According to RPBE on rescaled r2SCAN geometries, one iodine atom captured by a single vacancy in tungsten (Pm-3n) (the lowest of the inequivalent W sites, equilibrium vacancy concentration, 1 bar each of HI and H₂, compound formation suppressed) (remark: not checked against measurements) has a log10 of the equilibrium concentration of dissolved I in atoms per host atom at 100 °C of -76.5, a log10 of the equilibrium concentration of dissolved I in atoms per host atom at 400 °C of -44.7 and a log10 of the equilibrium concentration of dissolved I in atoms per host atom at 800 °C of -29.9.

According to r2SCAN+rVV10 on rescaled r2SCAN geometries, the point defect Iᵢ in molybdenum (Im-3m) (in equilibrium with HI and H₂ at 1 bar each, compound phases excluded) (remark: not checked against measurements; the small cell strains the interstitial, raising its energy) has a log10 of the equilibrium concentration of dissolved I in atoms per host atom at 100 °C of -153.8, a log10 of the equilibrium concentration of dissolved I in atoms per host atom at 400 °C of -87.4 and a log10 of the equilibrium concentration of dissolved I in atoms per host atom at 800 °C of -56.5.

At the r2SCAN+rVV10 on rescaled r2SCAN geometries level, one iodine atom captured by a single vacancy in aluminum (Fm-3m) (equilibrated vacancies, P_HI = P_H₂ = 1 bar, provided no compound phase forms) (remark: not checked against measurements) shows a log10 of the equilibrium concentration of dissolved I in atoms per host atom at 100 °C of -47.2, a log10 of the equilibrium concentration of dissolved I in atoms per host atom at 400 °C of -28.3 and a log10 of the equilibrium concentration of dissolved I in atoms per host atom at 800 °C of -19.5.

According to r2SCAN+rVV10 on rescaled r2SCAN geometries, the point defect Iᵢ in iridium oxide (P4₂/mnm) (in equilibrium with HI and H₂ at 1 bar each, compound phases excluded) (remark: not checked against measurements; the small cell strains the interstitial, raising its energy) has a log10 of the equilibrium concentration of dissolved I in atoms per host atom at 100 °C of -120.8, a log10 of the equilibrium concentration of dissolved I in atoms per host atom at 400 °C of -69.5 and a log10 of the equilibrium concentration of dissolved I in atoms per host atom at 800 °C of -45.7.